Computed values

According to r2SCAN meta-GGA, BaYCuFeO5 (P4mm) has a shear modulus of 66 GPa and a Young modulus of 168 GPa.

According to r2SCAN meta-GGA, TiMo3B4 (#38) has a shear modulus of 207 GPa and a Young modulus of 505 GPa.

According to r2SCAN meta-GGA, L12 FeNi3 (Pm-3m) has a shear modulus of 105 GPa and a Young modulus of 270 GPa.

At the r2SCAN meta-GGA level, Ca2ZnSn3 (#194) shows a shear modulus of 28 GPa and a Young modulus of 68 GPa.

According to r2SCAN meta-GGA, Ba2PaBi3 (#12) has a shear modulus of 20 GPa and a Young modulus of 52 GPa.

At the DFT (PBEsol) level, Ni5Ir3 (#65) shows a shear modulus of 132 GPa and a Young modulus of 343 GPa.

According to r2SCAN+U, Li3FeCr2O6 (#12) has a shear modulus of 84 GPa and a Young modulus of 209 GPa.

According to r2SCAN meta-GGA, AlTi2V2N3 (#194) has a shear modulus of 153 GPa and a Young modulus of 370 GPa.